First-principles data

[DFT (r2SCAN)] Al2 Ca1 Pt1 (Cmcm, orthorhombic): calculated density = 6.01 g/cc, decomposition energy (negative if stable) = -24 meV/atom, cohesive energy E_c = 4.67 eV/atom, density of states at the Fermi energy = 0.38 per eV per atom